r2SCAN+rVV10 predicts that a shorted MIM capacitor with a wurtzite Al<sub>0.67</sub>Sc<sub>0.33</sub>N(0001) dielectric and Mo(110) electrodes (8 cation planes thick, ordered alloy with zigzag chains of the rarer cation, bcc Mo strained to fit the film, single domain, with Y in place of all the outermost cations at its top interface, polarized toward the top interface) (remark: not checked against measurements; an interface reacted) has a zero-field out-of-plane polarisation of the structure at the film centre, referenced to the layered hexagonal structure of 110.2 μC cm⁻², an electric displacement field (D) at the film midplane of 112.2 μC cm⁻² and a mid-film ε<sub>⊥</sub> (vs. bulk clamped to the film's in-plane lattice) of 0.6 %.

r2SCAN+rVV10 gives FE KNbO<sub>3</sub> (tetragonal, P4mm, (001) orientation) contacted on both sides by TiN(001) electrodes shorted together (17 cation planes thick, ending in KO, rock-salt TiN strained to fit the film, started as one domain, polarity named as it started) (remark: not checked against measurements; the electrode is strained by up to 6.0%; the film split into two opposed domains, so its polarization and field are only means; carriers spilled into the film in r2SCAN+rVV10, so barriers and fields reflect a pinned band edge, not the interface) a zero-field polarization along the film normal for the mid-film geometry of 8.6 μC cm⁻².